OH-terminated amorphous InGaZnO4 (6.9 OH nm⁻²), surface Ga atom (bonded to 4 O, and to N of the adsorbate; 0.6 Å below the adsorbate-free surface's top heavy atom) beside intact adsorbed Ta(NMe2)5, at a coverage of 0.86/nm² by r2SCAN ΔSCF on r2SCAN+rVV10 geometries (remark: its lab check passed, but had no case like this; one small patch, and a learned potential made the glass; the surface is metastable, as it has a lower form; its calibration, in a metal, may not carry over; at best metastable, as a reacted form is lower) -> Ga 2p3/2 XPS peak position on a binding-energy scale zeroed at the adsorbate-free surface's vacuum level and calibrated with one measured line 1121.85 eV